Simulation summary

wurtzite CdTe, (10-10) face, 4.0 Å film / PBE / EA: 3.68 eV [measured: CdTe (F-43m): electron affinity 4.28 eV (p-type)]
L12 Pd<sub>3</sub>Au, neutral missing Au atom, 32-atom cell / r²SCAN / average outward relaxation of the first-neighbor shell around the defect: -0.057 Å / maximum host-atom displacement Δr<sub>max</sub>: 0.057 Å